Simulation summary

Ni3GeSi2 (Pm), +2% uniaxial strain along [001] / DFT-LDA (remark: doubtful: the k-mesh, or the interpolation on it, may be too coarse) / strain energy 1.295 meV/atom / uniaxial stress (tension positive) 1.499 GPa
Chevrel-type LuMo6S8, biaxial ε∥ = -1.2%, (0001) plane / PET-OMat-S (machine-learned potential) / strain energy 2.101 meV/atom / average in-plane stress (tensile positive) -1.595 GPa
ordered Ga0.75Al0.25N (P3m1, trigonal), -2.25% [0001] uniaxial strain, lateral dimensions fixed / DFT (PBE) / strain energy 6.833 meV/atom / uniaxial stress (tension positive) -8.361 GPa
CrFeB8 (P2/m, monoclinic), biaxial ε∥ = +1.2%, (001) plane / MACE-MPA-0 (machine-learned potential) / strain energy 3.292 meV/atom / average in-plane stress (tensile positive) 5.911 GPa
Cu2CdSnO4 (C2/m, monoclinic), biaxial ε∥ = +1.5%, (001) plane / DFT (PBEsol) / strain energy 4.049 meV/atom / average in-plane stress (tensile positive) 3.202 GPa
B4 zinc oxide, -0.5% axial strain in the [11-20] direction / DFT (PBE) / strain energy 0.118 meV/atom / uniaxial stress (tension positive) -0.579 GPa
SiGe (P-3m1), -1.5% uniaxial strain along [0001] / PET-OMat-S (machine-learned potential) / strain energy 2.468 meV/atom / uniaxial stress (tension positive) -2.388 GPa
Ca3Mn2O7 (Cmcm), -2.4% biaxial strain in the (001) plane / MACE-MPA-0 (machine-learned potential) / strain energy 12.06 meV/atom / average in-plane stress (tensile positive) -7.220 GPa
MoMn3O8 (P2/m, monoclinic), biaxial ε∥ = +1%, (001) plane / SevenNet-l3i5 (machine-learned potential) / strain energy 1.157 meV/atom / average in-plane stress (tensile positive) 1.801 GPa
ordered Sn0.25Ge0.375Si0.375 (Cm, monoclinic), +1% [100] uniaxial strain, lateral dimensions fixed / PET-MAD-S 1.6 (machine-learned potential) / strain energy 0.924 meV/atom / uniaxial stress (tension positive) 1.212 GPa
CrPdOSe (Cm, monoclinic), sheared by +1.12% between the [010] and [100] axes / PET-OMat-S (machine-learned potential) (remark: doubtful: it relaxed to a cell whose proportions differ from the given one's by over 8%) / strain energy 0.320 meV/atom / shear component of the stress tensor 0.496 GPa
wurtzite cadmium sulfide, -1% axial strain in the [11-20] direction / PET-MAD-S 1.6 (machine-learned potential) / strain energy 0.401 meV/atom / uniaxial stress (tension positive) -0.482 GPa
ordered Ge0.125Si0.875 (R3, rhombohedral), +2.4% (0001) biaxial strain, out-of-plane dimension fixed / Tersoff (force field) / strain energy 13.46 meV/atom / average in-plane stress (tensile positive) 4.586 GPa
polar orthorhombic zirconia, +1% (001) biaxial strain, out-of-plane dimension fixed / rigid-ion Morse (force field) / strain energy 4.958 meV/atom / average in-plane stress (tensile positive) 6.784 GPa
CoPdSi2 (P2_1, monoclinic), biaxial ε∥ = -3%, (001) plane / PET-OMat-S (machine-learned potential) / strain energy 11.89 meV/atom / average in-plane stress (tensile positive) -4.641 GPa
Cd2ZnSeTe2 (Imm2, orthorhombic), +3% (100) biaxial strain, out-of-plane dimension fixed / SevenNet-0 (machine-learned potential) / strain energy 14.80 meV/atom / average in-plane stress (tensile positive) 2.343 GPa
MoGeSi (Cmcm), +2.25% shear strain between [100] and [010] / PET-OMat-S (machine-learned potential) / strain energy 3.159 meV/atom / shear component of the stress tensor 3.157 GPa
ZrCuPb2 (P4/nmm, tetragonal), +3.6% (001) biaxial strain, out-of-plane dimension fixed / MACE-MPA-0 (machine-learned potential) / strain energy 26.88 meV/atom / average in-plane stress (tensile positive) 4.592 GPa
PtNiSi2 (Pmc2_1, orthorhombic), +1% axial strain in the [010] direction / MACE-MPA-0 (machine-learned potential) / strain energy 0.596 meV/atom / uniaxial stress (tension positive) 1.390 GPa
FeAu7 (I4/mmm, tetragonal), +2% [110] uniaxial strain, lateral dimensions fixed / EAM (force field) / strain energy 3.996 meV/atom / uniaxial stress (tension positive) 3.871 GPa
Sr2TiSnO6 (Fm-3m), +0.5% biaxial strain in the (110) plane / DFT (PBE) / strain energy 0.522 meV/atom / average in-plane stress (tensile positive) 1.520 GPa
V12AlSn3 (Pmmm), +2.25% biaxial strain in the (100) plane / r2SCAN meta-GGA (remark: doubtful) / strain energy 8.619 meV/atom
M-yttrium niobate, -2.4% [100] uniaxial strain, lateral dimensions fixed / DFT (PBEsol) / strain energy 6.159 meV/atom / uniaxial stress (tension positive) -6.831 GPa
K2PtC2 (P-3m1, trigonal), biaxial ε∥ = +3%, (11-20) plane / DFT (PBEsol) (remark: doubtful) / strain energy 22.13 meV/atom